| Crystal | Symmetry | System | Functional | Remark | Result |
|---|---|---|---|---|---|
| Cu2Ni3W | Pmmn | - | r2SCAN meta-GGA | - | theoretical density 11.68 g/cc; energy relative to competing phases 16 meV atom⁻¹; cohesive energy per atom 4.98 eV atom⁻¹; total density of states (TDOS) at E_F 0.59 per eV per atom |
| Ti2SnO6 | P63/mcm | - | r²SCAN+rVV10 | - | volume per atom 11 Å³/atom |
| BiCs5H2 | Cmmm | - | r²SCAN+rVV10 | - | volume per atom 41 Å³/atom |
| BiO3Ra | I4/m | - | HSE06 hybrid DFT | - | calculated lowest direct bandgap 1.73 eV |
| Mg3SiPN5 | P212121 | - | r²SCAN+rVV10 | - | ΔE_f -1.3 eV atom⁻¹ |
| NiSb4Sr3Zn2 | P21/m | non-spin-polarized | r2SCAN meta-GGA | - | volume per atom 27 Å³/atom |
| Li4Mn3O16P4V | Pm | - | r²SCAN+U | the magnetic order is undecided | max. atomic moment 4.24 μ_B; spontaneous magnetization 0.08 T; energy of the lowest non-ferromagnetic order relative to the ferromagnetic state -12 meV per magnetic atom |
| AgBaMoP3 | P21/m | - | r2SCAN meta-GGA | - | calculated lowest direct bandgap 0.20 eV |
| Cu5MnO13Sc6 | P-6m2 | - | r²SCAN+U | - | theoretical density 4.51 g/cc; energy relative to competing phases 21 meV atom⁻¹ |
| AlGe | P2/c | - | r2SCAN meta-GGA | - | volume per atom 20 Å³/atom |
| B14Be3 | R3m | - | SCAN | the magnetic order is undecided | max. atomic moment 0.09 μ_B; spontaneous magnetization 0.05 T; abs((N_↑ − N_↓)/(N_↑ + N_↓)) at E_F 7 % |
| Mo4N6V | P6322 | - | r2SCAN meta-GGA | - | volume per atom 10 Å³/atom |